Simulation summary

the fourth transition state in the aqueous cleavage of the Al-O bond of Al(OH)2(H2O)-OSi(OH)3 (a cluster model of a silicate of Al) by H2O2 (keeping its O-O bond), 3 further explicit waters, etchant at 1 mol/L, a path on which the metal first binds the new group; at this point: Al-O breaks by ωB97M-V/SMD//B3LYP-D4 -> Wiberg bond index of the Al–O bond to the leaving group 0.11